Calculated properties

AgPtCuAl [Pmmm] was studied in optB88-vdW (remark: without LO-TO splitting), where its ω_max(Γ) equals 245 1/cm.
Zr3In [#223] was studied in DFT (PBEsol) (remark: without LO-TO splitting), where its ω_max(Γ) equals 237 1/cm.
Lu2Si2S7 [#12] was studied in DFT (r2SCAN) (remark: without LO-TO splitting), where its ω_max(Γ) equals 536 1/cm.
Y2FeZnC [#123] (+3.6% uniaxial strain parallel to [110]) was studied in DFT (PBEsol) (remark: without LO-TO splitting), where its ω_max(Γ) equals 759 1/cm.
Ta5NbN6 [Imm2] was studied in DFT (PBEsol) (remark: without LO-TO splitting), where its ω_max(Γ) equals 710 1/cm.
ZrNi6Al [#123] (biaxially strained by -1.5% in the (110) plane) was studied in EAM (force field) (remark: without LO-TO splitting), where its ω_max(Γ) equals 343 1/cm.
InGaSTe [#164] was studied in r2SCAN+D3(BJ) (remark: without LO-TO splitting), where its ω_max(Γ) equals 281 1/cm.
Within DFT (PBEsol), Hg4ZnSSe4 [#160] (remark: without LO-TO splitting) is found to have an ω_max(Γ) of 258 1/cm.
La3As2Bi [#164] was studied in MACE-MPA-0 (machine-learned potential) (remark: without LO-TO splitting), where its ω_max(Γ) equals 160 1/cm.
Within DFT (PBEsol), CsAuMgTe2 [#67] (biaxially strained by -3% in the (010) plane) (remark: without LO-TO splitting) is found to have an ω_max(Γ) of 292 1/cm.
CsKH2I4 [#97] (under 0.5 GPa pressure) was studied in hybrid DFT (HSE06) (remark: without LO-TO splitting), where its ω_max(Γ) equals 699 1/cm.
Gd2La2ON3 [#6] was studied in SevenNet-l3i5 (machine-learned potential) (remark: without LO-TO splitting), where its ω_max(Γ) equals 439 1/cm.